Formula	Case	Method	Remark	out-of-plane internal field E_int in the film (positive if parallel to the polarization) [MV/cm]
MFM capacitor at V = 0 (film: Pca21 Hf₀.₅Zr₀.₅O₂ (001), both electrodes: TiN (111) with Ti termination)	8 cation planes thick, ordered alloy, rock-salt TiN strained to fit the film, abrupt single-domain model, polarization counted from cubic fluorite, with Ta in place of all the outermost cations and 1/2 O added for each outermost cation at its top interface, polarized away from the top interface	TASK on r2SCAN+rVV10 geometries	not checked against measurements; the film became distorted at an interface	-6.1
a shorted capacitor of wurtzite Al0.67Sc0.33N (0001) between Mo(110) electrodes	8 cation planes thick, ordered alloy with zigzag chains of the rarer cation, bcc Mo strained to fit the film, single domain, with Ga in place of all the outermost cations at its top interface, polarized away from the top interface	PBEsol on r2SCAN+rVV10 geometries	not checked against measurements; an interface reacted	4.5
orthorhombic (Pca2_1) Hf₀.₅Zr₀.₅O₂(001) ferroelectric capacitor with Mo(110) electrodes at zero bias	8 cation planes thick, ordered alloy, bcc Mo strained to fit the film, single domain, polarization counted from cubic fluorite, with Sn in place of all the outermost cations at its top interface, polarized toward the top interface	LDA on r2SCAN+rVV10 geometries	not checked against measurements; an interface reacted	1.1